Calculated properties

With detailed balance with unit sticking on RPBE//rev-vdW-DF2, we obtain for CH3NCH2 adsorbed on Si-terminated tetragonal MoSi2(112) (remark: the same calculation in rev-vdW-DF2 missed its lab check on binding energies) a log10(k_des/s⁻¹) at 200 °C of 9.7, a log10(k_des/s⁻¹) at 300 °C of 11.1 and a log10(k_des/s⁻¹) at 400 °C of 12.0. With detailed balance with unit sticking on r2SCAN+rVV10//rev-vdW-DF2, we obtain for MoOF4(ads) on Mo(110) (remark: the same calculation in rev-vdW-DF2 missed its lab check on binding energies) a log10(k_des/s⁻¹) at 200 °C of -26.3, a log10(k_des/s⁻¹) at 300 °C of -18.7 and a log10(k_des/s⁻¹) at 400 °C of -13.3. Calculations on CH3C(O)NCH2(ads) on Ru(10-15) with detailed balance with unit sticking on RPBE//rev-vdW-DF2 (remark: the same calculation in rev-vdW-DF2 missed its lab check on binding energies) yield a log10(k_des/s⁻¹) at 200 °C of -3.4, a log10(k_des/s⁻¹) at 300 °C of 0.3 and a log10(k_des/s⁻¹) at 400 °C of 3.0.